Simulation summary

compound & symmetry & method & net magnetic moment μ [μ_B/atom] & measured \\
\hline
cadmium telluride & Pbca, No. 61 & r2SCAN meta-GGA & 0.0 & - \\
Heusler Co2TaAl & - & r2SCAN+rVV10 & 0.5 & saturation moment per atom 0.375 μB (L2_1) \\